First-principles data

1. gallium nitride (GaN), interstitial molybdenum atom, M_tot = 2 μ_B at q = +4, M_tot = 3 μ_B at q = +3, metastable state at q = +4: HSE06 + one-dimensional multiphonon theory (remark: the repulsion is overstated; such values missed their lab check badly, and real capture can be far faster) hole-capture cross section of the +3 charge state at room temperature, direct multiphonon process 1.2e-22 cm², hole-capture cross section of the +3 charge state at 150 K, direct multiphonon process 1.1e-24 cm², hole-capture cross section of the +3 charge state at 450 K, direct multiphonon process 1.1e-21 cm², direct multiphonon hole capture coefficient at room temperature for the defect in charge state +3 1.2e-15 cm³/s, thermal activation energy of σp near 300 K, hole capture by the defect in charge state +3 0.16 eV
2. monoclinic hafnia, technetium atom occupying a hafnium lattice site, M_tot = 0 μ_B at q = -3, M_tot = 1 μ_B at q = -4, metastable state at q = -3: r2SCAN + one-dimensional multiphonon theory with HSE06 coupling (remark: one charge is never the lowest (negative U); a lower electronic state was found; the repulsion is overstated; such values missed their lab check badly, and real capture can be far faster) direct multiphonon electron capture cross-section at room temperature, charge state -3 7.7e-22 cm²
3. InGaZnO4 in P2/m, Al on Zn's site next to a vacancy of O, with its cations ordered, on the O site with 3 In + 1 Zn neighbours at a mean 2.12 Å, net spin 0 μB at charge +3 and 1 μB at charge +2: r2SCAN + one-dimensional multiphonon theory with HSE06 coupling (remark: one charge is never the lowest (negative U); the pair isn't bound at some charges; the repulsion is overstated; such values missed their lab check badly, and real capture can be far faster) hole-capture cross section of the +2 charge state at room temperature, direct multiphonon process 6.5e-24 cm²
4. 4H-silicon carbide in #186, rhodium atom occupying a silicon lattice site, Si_h site, net magnetic moment 2 μB when the charge is -1 and 3 μB when it is -2: DD-r2SCAN + one-dimensional multiphonon theory with HSE06 coupling (remark: such values missed their lab check badly, and real capture can be far faster) direct multiphonon electron capture cross-section at room temperature, charge state -1 5.8e-18 cm²
5. beta-silicon nitride in #176, nitrogen self-interstitial, overall spin moment 1 μB when the defect charge is +2, 0 μB when it is +1: HISS + one-dimensional multiphonon theory with HSE06 coupling (remark: such values missed their lab check badly, and real capture can be far faster) hole-capture cross section of the +1 charge state at room temperature, direct multiphonon process 7.3e-23 cm²
6. silicon (Si), interstitial hydrogen atom next to a silver substitutional, overall spin moment 1 μB when the defect charge is -1, 0 μB when it is -2: HSE06 + one-dimensional multiphonon theory (remark: one charge would lose its carrier to a band; this level is far from its measurements; such values missed their lab check badly, and real capture can be far faster) direct multiphonon electron capture cross-section at room temperature, charge state -1 1.1e-18 cm², direct multiphonon electron capture cross-section at 150 K, charge state -1 2.3e-19 cm², direct multiphonon electron capture cross-section at 450 K, charge state -1 1.8e-18 cm², nonradiative electron capture coefficient at room temperature, direct multiphonon emission, for a center initially in charge state -1 2.2e-11 cm³/s, local Arrhenius activation energy of the electron-capture cross-section σn at about 300 K, trap charge -1 before capture 0.04 eV